Calculated properties

- Co in Fm-3m, tin impurity atom on the (111) facet, Sn substituting for an edge Co atom of the close-packed B-type step (triangular microfacet) on unreconstructed vicinal (332), terrace width 11.3 Å, one Sn per 7.3 Å of step: RPBE on rescaled PBEsol geometries atomic magnetic moment of tin 0.1 μB